According to r2SCAN ΔSCF, Ir on Ga's site in InGaZnO4 in P2/m (Ga and Zn ordered in rows, charge +2, atom: Zn with 5 O at 1.94 to 2.29 Å, 3.4 Å from the defect) (remark: such values missed their lab check, which had only other elements) has a Zn 2p binding energy shift with respect to the pristine bulk of 0.90 eV, an initial-state Zn 2p binding-energy shift with respect to the pristine crystal of 1.13 eV and a final-state relaxation contribution to the Zn 2p BE shift from the perfect-lattice value of -0.23 eV.